{"formula": "tetragonal As1 B2 P1 (001)", "sg": "P-4m2, tetragonal", "case": "top layer half a layer of As, then B", "xc": "DFT (r2SCAN)", "WF [eV]": 5.2}
{"formula": "LaPd2Ga2", "sg": "P4/nmm", "case": "(001) surface, ending in La over Pd", "xc": "DFT (r2SCAN)", "WF [eV]": 2.2}
{"formula": "Sc5SiS5", "sg": "C2/m", "case": "(20-1) surface, ending in Sc2S3 over Sc3SiS2", "xc": "DFT (r2SCAN)", "WF [eV]": 3.7}
{"formula": "antiperovskite Mn3SnN", "sg": "Pm-3m", "case": "(111) surface, ending in Mn3Sn over N", "xc": "DFT (r2SCAN)", "WF [eV]": 4.3}
{"formula": "monoclinic Ni1 S4 Ti2 (100)", "sg": "C2/m, monoclinic", "case": "top layer 2 S, then Ti", "xc": "DFT (r2SCAN)", "WF [eV]": 5.7}
{"formula": "hexagonal Al3 Rh1 Y10 (10-11)", "sg": "P6_3/mmc, hexagonal", "case": "top layer Y, then 2 Al", "xc": "DFT (r2SCAN)", "WF [eV]": 3.3}
{"formula": "tetragonal B1 Fe1 (101)", "sg": "I4_1/amd, tetragonal", "case": "top layer Fe, then B and Fe", "xc": "DFT (r2SCAN)", "WF [eV]": 4.3, "experiment": "B1 Fe1 (Pnma): work function 3.6 eV"}
{"formula": "orthorhombic Ca2 In1 N1 (010)", "sg": "Cmcm, orthorhombic", "case": "top layer In, then In", "xc": "DFT (r2SCAN)", "WF [eV]": 4.2}
{"formula": "TiNiIrPt", "sg": "Pmmm", "case": "(001) surface, ending in half a plane of NiPt over TiIr", "xc": "DFT (r2SCAN)", "WF [eV]": 4.4}
{"formula": "tetragonal Ge1 S1 U1 (100)", "sg": "P4/nmm, tetragonal", "case": "top layer half a layer of Ge1 S1 U1, then Ge1 S1 U1", "xc": "DFT (r2SCAN)", "WF [eV]": 4.0}
{"formula": "tetragonal Au5 Ca1 Zn1 (110)", "sg": "I-4m2, tetragonal", "case": "top layer half a layer of Au, then CaAu2", "xc": "DFT (r2SCAN)", "WF [eV]": 4.3}
{"formula": "orthorhombic Al1 B8 Ni9 (110)", "sg": "Cmcm, orthorhombic", "case": "top layer B, then Ni3B2", "xc": "DFT (r2SCAN)", "WF [eV]": 5.2}
{"formula": "monoclinic As3 Ge2 Hg2 P1 (110)", "sg": "C2, monoclinic", "case": "top layer Hg, then As", "xc": "r2SCAN+rVV10", "WF [eV]": 3.5}
{"formula": "tetragonal As2 La4 Si1 (211)", "sg": "I-42d, tetragonal", "case": "top layer half a layer of La, then 2 La and SiAs", "xc": "r2SCAN+rVV10", "WF [eV]": 2.2}
{"formula": "tetragonal Ge4 La2 Pd3 Ru1 (001)", "sg": "P-4m2, tetragonal", "case": "top layer half a layer of La, then Ge", "xc": "DFT (r2SCAN)", "WF [eV]": 2.2}
{"formula": "tetragonal Al4 Ba1 (101)", "sg": "I4/mmm, tetragonal", "case": "top layer Al, then Al and Al", "xc": "DFT (r2SCAN)", "WF [eV]": 4.4}
{"formula": "V4W4Mo3", "sg": "C2/m", "case": "(80-1) surface, ending in V4W4Mo3 over V4W4Mo3", "xc": "DFT (r2SCAN)", "WF [eV]": 4.8}
{"formula": "hexagonal Ni1 Sc1 Sn1 (11-20)", "sg": "P-62m, hexagonal", "case": "top layer Sc, then 3 Ni", "xc": "DFT (r2SCAN)", "WF [eV]": 3.8}
{"formula": "Pr2BiO2", "sg": "I4/mmm", "case": "(001) surface, ending in Pr over 2 O", "xc": "DFT (r2SCAN)", "WF [eV]": 3.7}
{"formula": "tetragonal Hf1 Mg1 Pd1 Zr1 (101)", "sg": "P4mm, tetragonal", "case": "top layer Pd, then Mg", "xc": "DFT (r2SCAN)", "WF [eV]": 4.1}
{"formula": "orthorhombic Ga3 Ti2 Zn1 (001)", "sg": "Cmmm, orthorhombic", "case": "top layer ZnGa2, then Ti2Ga", "xc": "DFT (r2SCAN)", "WF [eV]": 4.2}
{"formula": "rhombohedral As2 Cd1 Sn2 (10-11)", "sg": "R-3m, rhombohedral", "case": "top layer half a layer of Cd, then Sn", "xc": "r2SCAN+rVV10", "WF [eV]": 4.4}
{"formula": "tetragonal Mg1 Mn1 Pd6 (001)", "sg": "I4mm, tetragonal", "case": "top layer 2 Pd, then MnPd", "xc": "DFT (r2SCAN)", "WF [eV]": 4.9}
{"formula": "orthorhombic Cu4 Sn4 Y3 (100)", "sg": "Immm, orthorhombic", "case": "top layer Cu4 Sn4 Y3, then Cu4 Sn4 Y3", "xc": "DFT (r2SCAN)", "WF [eV]": 4.1}